r2SCAN+D3(BJ) gives a neutral Li interstitial in GaSe (space group P-6m2) (under -0.75% of biaxial strain in the (0001) plane, 32-atom cell, Se-rich) (remark: doubtful: it includes the strain energy of another functional's geometry) a formation energy of -0.20 eV.